formula & symmetry & case & method & vacuum work function [eV] & experimental value \\
\hline
ZrRhCu$_2$(001) & Pmmn, no. 59 & - & r²SCAN+rVV10 & 4.9 & - \\
Ti$_3$Nb$_2$Mo(20-1) & C2/m, no. 12 & - & r²SCAN & 3.5 & - \\
Ge$_2$Te$_3$(10-12) & P-31m, no. 162 & - & r²SCAN & 4.8 & - \\
CaCu$_3$S$_3$(0001) & R-3, no. 148 & - & r²SCAN & 5.2 & - \\
Th$_2$Cu$_7$Ga$_3$(100) & P2/m, no. 10 & - & r²SCAN & 4.0 & - \\
Hf$_3$CAs(010) & Cmcm, no. 63 & - & r²SCAN & 4.4 & - \\
Cu4Zn3Ga & P4/mmm & (112) surface & r²SCAN & 4.8 & - \\
Mg$_5$Rh$_2$(10-10) & P6$_3$/mmc, no. 194 & - & PBEsol & 3.7 & - \\
Zr$_6$Co$_2$N(100) & C2/m, no. 12 & - & r²SCAN & 3.8 & - \\
OsGe2 & C2/m & (20-1) surface & r²SCAN & 4.9 & - \\
Nb$_6$RhPd(113) & P4/mmm, no. 123 & - & r²SCAN & 4.2 & - \\
Nd$_3$Rh$_7$Sb$_4$(112) & C2/m, no. 12 & - & r²SCAN & 4.1 & - \\
CaZn$_2$Ge$_2$(114) & I4/mmm, no. 139 & - & r²SCAN & 3.9 & - \\
tetragonal pentamolybdenum trisilicide(301) & - & - & r²SCAN & 4.4 & - \\
Co$_4$Zn(231) & I4/m, no. 87 & - & r²SCAN & 4.7 & - \\
Ta$_2$W$_5$(10-17) & R-3m, no. 166 & - & r²SCAN & 4.8 & - \\
Rb3Tl3Bi2 & Cmcm & (010) surface & r²SCAN & 2.2 & - \\
NdCu4Ag & F-43m & (110) surface & r²SCAN & 3.7 & - \\
Sc$_3$CuGa$_2$(10-10) & P-3m1, no. 164 & - & r²SCAN & 3.5 & - \\
Zr$_4$Zn$_2$O(103) & P4/mmm, no. 123 & - & r²SCAN & 4.2 & - \\
W3B2 & P4/mbm & (211) surface & r²SCAN & 4.6 & - \\
alpha-diniobium carbide(001) & Pnma, no. 62 & - & r²SCAN & 3.7 & - \\
Ti$_4$TaOs(11-20) & P3m1, no. 156 & - & r²SCAN & 4.3 & - \\
HfTcB$_2$(100) & Pnma, no. 62 & - & r²SCAN & 3.3 & - \\
Pd$_8$Te(411) & I4/mmm, no. 139 & - & r²SCAN & 4.9 & - \\
Mg$_2$Pd$_2$Ga(11-3) & C2/c, no. 15 & - & r²SCAN & 4.1 & - \\
CaPdPb(30-32) & P-62m, no. 189 & - & r²SCAN & 3.5 & - \\
GaSb & I4/mmm & (001) surface & r²SCAN & 4.4 & GaSb (zincblende, F-43m): work function = 4.76 eV \\
WMoB(113) & Fmmm, no. 69 & - & r²SCAN & 4.7 & - \\
AuTl$_8$(110) & I4/mmm, no. 139 & - & r²SCAN & 3.6 & - \\
Ho$_5$Tl$_2$Sb$_2$(001) & Cmce, no. 64 & - & r²SCAN & 3.0 & - \\
Fe$_5$Ni(110) & Cmmm, no. 65 & - & r²SCAN & 3.8 & - \\